r²SCAN gives the (010) surface of CoNiSi2 (Pmn21) (10.3 Å film) a DOS near E<sub>F</sub> (about ±0.2 eV) of 0.640 states/eV per atom.
WC gives a (100) film of Ag3Sn (about 7 Å thick) (remark: doubtful) a DOS near E<sub>F</sub> (about ±0.2 eV) of 0.302 states/eV per atom.
AM05 predicts that the (11-20) surface of WAlN2 (P3m1) (8.9 Å film) has a DOS near E<sub>F</sub> (about ±0.2 eV) of 0.281 states/eV per atom.
GGA-PBE predicts that ZrCo<sub>2</sub>Si<sub>2</sub> (I4/mmm) has a DOS near E<sub>F</sub> (about ±0.2 eV) of 0.507 states/eV per atom.
GGA-PBE gives Nb<sub>5</sub>Sb<sub>4</sub>(001) (I4/m) (3.6-Å-thick slab) a DOS near E<sub>F</sub> (about ±0.2 eV) of 0.894 states/eV per atom.
GGA-PBEsol gives a thin (101)-oriented layer of Co<sub>2</sub>CaAs<sub>2</sub> (thickness ≈ 7 Å, indices referred to the ordered cell) a DOS near E<sub>F</sub> (about ±0.2 eV) of 0.607 states/eV per atom and a largest local spin magnetic moment μ<sub>spin</sub> of 0.000 μ_B.
GGA-PBE gives AuCoFe<sub>2</sub>(110) (Pmmm) (6.5-Å-thick slab) a DOS near E<sub>F</sub> (about ±0.2 eV) of 0.985 states/eV per atom and a largest local spin magnetic moment μ<sub>spin</sub> of 2.904 μ_B.
WC predicts that W<sub>4</sub>Ti(100) (C2/m) (12.9-Å-thick slab) has a DOS near E<sub>F</sub> (about ±0.2 eV) of 0.702 states/eV per atom.
LDA gives NiTiGe<sub>2</sub>(100) (Pmn2<sub>1</sub>) (9.7-Å-thick slab) a DOS near E<sub>F</sub> (about ±0.2 eV) of 0.558 states/eV per atom.
GGA-PBE predicts that the (010) surface of PdSn (Pnma) (8.0 Å film) has a DOS near E<sub>F</sub> (about ±0.2 eV) of 0.453 states/eV per atom.
GGA-PBEsol predicts that Mn3Ir (P63/mmc) has a DOS near E<sub>F</sub> (about ±0.2 eV) of 1.055 states/eV per atom.
GGA-PBEsol gives VTiO<sub>4</sub>(010) (Pc) (4.6-Å-thick slab) a DOS near E<sub>F</sub> (about ±0.2 eV) of 0.345 states/eV per atom, a spin polarisation near the Fermi level of 99.15 % and a largest local spin magnetic moment μ<sub>spin</sub> of 0.642 μ_B.
GGA-PBE gives the (11-20) surface of Fe2SeTe (P-6m2) (4.0 Å film) a DOS near E<sub>F</sub> (about ±0.2 eV) of 1.627 states/eV per atom, a spin polarisation near the Fermi level of -10.02 % and a largest local spin magnetic moment μ<sub>spin</sub> of 2.780 μ_B.
GGA-PBE gives InAuNiSn (P3m1) a DOS near E<sub>F</sub> (about ±0.2 eV) of 0.495 states/eV per atom and a mean carrier speed at the Fermi energy of 7.698 10⁵ m/s.
GGA-PBEsol gives MoWTa(100) (Fmm2) (6.4-Å-thick slab) a DOS near E<sub>F</sub> (about ±0.2 eV) of 1.338 states/eV per atom.
GGA-PBE gives a thin (001)-oriented layer of molybdenum monoarsenide (MoAs) (approximately 10 Å thick, with Fe on the outermost Mo sites) a DOS near E<sub>F</sub> (about ±0.2 eV) of 0.801 states/eV per atom, a spin polarisation near the Fermi level of 0.88 % and a largest local spin magnetic moment μ<sub>spin</sub> of 2.244 μ_B.